Calculated properties

Compound, System, Theory, Remark, Result
"vacant O site with 2 N occupying 2 adjacent O sites, near the amorphous HfO2/amorphous In3GaZn2O8 interface", distance from interface 1 into the amorphous In3GaZn2O8: 0.5 Å, HSE06, one site in one model; one charge is only metastable; the glass itself may hold the carrier; the defect moves or rebonds away from this site; a nearby site is lower; a lower state of another sort isn't counted; includes a wider rearrangement of the stack; this method missed its lab check, "E(+4/+3) − EV, with EV of amorphous In3GaZn2O8 2.46 eV"
"near-interfacial V_O in an amorphous Al2O3/In3GaZn2O8 bilayer, both layers amorphous", "site in the amorphous Al2O3 film, 3.2 Å off interface 1, CN = 3 (Al)", TASK, one site in one model; one charge is only metastable; the same calculation in HSE06 missed its lab check, "E(+1/0) − EV, with EV of amorphous In3GaZn2O8 2.15 eV"